Crystal; Symmetry; Case; Method; Density of states within about 0.4 eV of the Fermi energy [states/eV per atom]
TaB2; P-3m1; Mg substituting for Ta, 1 in 18; r2SCAN; 0.288